Calculations on the V_Ti–F complex in TiB<sub>2</sub> [P6/mmm, no. 191] (F coordinated by 1 B) with r2SCAN+rVV10 on rescaled r2SCAN geometries (remark: not checked against measurements) yield an interstitial F–vacancy binding energy without zero-point correction (positive = attractive) of 3.08 eV and a vacancy trap binding energy for the fluorine interstitial (attraction positive, r2SCAN ZPVE included) of 3.11 eV.